Formula; Space group; Case; Functional; Remark; Result
AlN(10-10), with one NH2 on each top Al and one H on each top N; -; reaction N-H* + AlH3(NMe3) → N-AlH2(NMe3)* + H2 (first ligand exchange), 0.93 nm² cell; r2SCAN+rVV10; not checked against measurements; "E(pre-reaction complex) − E(surface) − E(gas-phase reactant) -0.99 eV; ΔE_rxn (separated reactants → separated products, best site found) -1.76 eV"
polar o-HfO2 with 6.25% of the cations replaced by Er and 1.56% of the O sites left vacant as compensation; -; (001) film, -2% biaxial strain, Hf30Er2O63 SQS cell, homogeneous polarization switching via the tetragonal phase; HSE06 on r2SCAN+rVV10 geometries; not checked against measurements; ferroelectric switching energy barrier 56.4 meV per formula unit
HZO; Pc; Si_Hf-N_O pair, polar ortho. phase, Hf and Zr (001) planes stacked alternately, O site of coordination number 4, net charge -1, C1 defect symmetry; RPBE at r2SCAN's lattice; -; "mean separation of the defect's silicon atom from 2 neighbouring oxygen atoms 1.651 Å; bond length r(N–Si) in the defect centre 1.682 Å"
a-GaZnO (Ga:Zn = 1:1); -; Zn atom (bonded to 4 O at 1.94 to 2.11 Å), defect-free, melt-quenched sample 3; LAK on r2SCAN geometries; "such values missed their lab check; a learned potential made the glass; the sign means little, as η is near 1"; zinc-67 quadrupolar coupling C_Q 29.1 MHz
Pd2Al3; P-3m1; O_i center, displacing one Pd atom from its lattice site; DFT (PBEsol); "not checked against measurements; a lower pair with a displaced host atom isn't counted"; "formation energy relative to the most stable O site in the extreme Pd-rich limit, where a native defect has zero formation energy 0.00 eV; formation energy relative to the most stable O site in the extreme Al-rich limit, where a native defect has zero formation energy 0.49 eV; defect formation energy relative to the lowest-energy O site, with chemical potentials halfway between their extremes 0.04 eV"
zinc oxide; -; Ni_Zn center, charge 0, spin 1, about Cs symmetry, nucleus: O with 4 Zn at 1.97 to 1.98 Å, 3.18 Å from the atom with the most spin; DD-PBE0 on HSE06 geometries; -; "¹⁷O nuclear quadrupole coupling e²Qq/h -0.11 MHz; spin density integrated over the atom's Voronoi cell 0.002 electrons"
gallium nitride; -; Be_i-Mn_Ga pair, charge +2, spin 2, about Cs symmetry, nucleus: Be with 3 N at 1.64 to 1.68 Å and 6 Ga at 2.24 to 2.61 Å, part of the defect, 3.84 Å from the atom with the most spin; r2SCAN on HSE06 geometries; -; "isotropic ⁹Be HFCC a_iso -1.35 MHz; ⁹Be anisotropic hyperfine parameter b (A∥ = a + 2b) -0.26 MHz; quadrupole interaction constant eQV_zz/h for ⁹Be 1.78 MHz; spin density integrated over the atom's Voronoi cell 0.014 electrons"
gallium phosphide; -; S_P-S_P pair, charge +1, spin 1/2, about C2v symmetry, nucleus: P with 4 Ga at 2.35 to 2.36 Å, 9.75 Å from the atom with the most spin, mean of 2 alike; hybrid DFT (HSE06); "this charge is never the stable one; rough, as it's sensitive to the k-mesh; the isotropic part lacks core polarization"; "eigenvalue of A(³¹P) closest to zero 30.1 MHz; ³¹P A-tensor principal component of second-largest magnitude 31.5 MHz; strongest principal phosphorus-31 hyperfine coupling 33.6 MHz"
a (110) superlattice of perovskite SrTiO3 and SrZrO3; -; 1 and 3 cation planes in turn, stress-free, space group P21, pseudocubic axes a ≤ b; DFT (LDA); "the same calculation in r2SCAN+rVV10 missed its lab check; the cell is polar, so this may be a frozen ferroelectric's response; omits the quantum motion that keeps real SrTiO3 non-polar"; "wavenumber of the soft transverse optical phonon polarised along a 205 cm-1; ω_soft (E ∥ b) 146 cm-1; soft-mode wavenumber along c 223 cm-1; relative contribution of the soft mode to the lattice dielectric constant along a 0.30; fraction of the b-axis ionic permittivity due to the soft mode 0.14; soft-mode share of the c-axis lattice permittivity 0.10"
Mg diffusion along the Σ17 (410)[001] symmetric tilt grain boundary in fcc Cu; -; -; RPBE; "the same calculation in r2SCAN missed its lab check; may depend on the cell's width"; "Mg interstitial/interstitialcy migration energy, [001] direction 0.95 eV; Mg interstitial/interstitialcy migration energy, [1-40] direction 1.79 eV"
clean Ta(110) surface; -; "C atom (in C3H7O; bonded to 3 H and C; one of 2 alike) of reacted iPrOH (split into C3H7O (on Ta) and H (on Ta)), surface concentration Γ = 0.81 nm⁻²"; r2SCAN ΔSCF on r2SCAN+rVV10 geometries; "not checked against measurements; other products may be lower"; "core-level C 1s binding-energy shift (relative to C bonded to 3 H and C in gaseous iPrOH, a mean over 2 such atoms, after adding the adsorbate-free surface's work function) -0.91 eV; initial-state part of the C 1s shift (relative to C bonded to 3 H and C in gaseous iPrOH, a mean over 2 such atoms, after adding the adsorbate-free surface's work function) 1.35 eV; final-state (screening) part of the C 1s shift (relative to C bonded to 3 H and C in gaseous iPrOH, a mean over 2 such atoms, after adding the adsorbate-free surface's work function) -2.26 eV"
W(110) clean surface; -; "reaction Co(C5H5)(CO)* → Co(C5H5)* + CO* (further dissociation; following CoCp(CO)2 → Co(C5H5)(CO)* + CO*; the grafted Co is bonded to four W of the surface), 1.13 nm² surface cell"; rev-vdW-DF2//r2SCAN+rVV10; not checked against measurements; reverse activation barrier E_a(rev) 0.01 eV